DFT results

At the r2SCAN on r2SCAN+rVV10 geometries level, a T-phase (P42/nmc) Hf0.5Zr0.5O2 (101) film with 6 layers of metal ions and vacuum on both sides (hkl for a, b, c = 3.6, 3.6, 5.2 Å, Hf and Zr on alternating planes, no adsorbates, 2 Nd_Hf and 1 V_O in each 45 Å² surface cell, dopants in cation layer 1) (remark: not checked against measurements; the doped film is only metastable) shows an E_sol, Nd from hexagonal Nd2O3, monoclinic HfO2 given off of -1.072 eV per Nd and a change in vacuum-level discontinuity on dopant incorporation (surface near the dopants minus remote surface) of -0.26 eV. At the r2SCAN on r2SCAN+rVV10 geometries level, a free-standing (001) film of 6 cation layers cut from monoclinic (P21/c) HfO2 (2×1 cell, bare, doped with 2 Nd for Hf and 1 O vacancy per 53 Å² cell, dopants in the second cation layer) (remark: not checked against measurements) shows an E_sol, Nd from hexagonal Nd2O3, monoclinic HfO2 given off of 0.605 eV per Nd and a change in vacuum-level discontinuity on dopant incorporation (surface near the dopants minus remote surface) of -1.02 eV.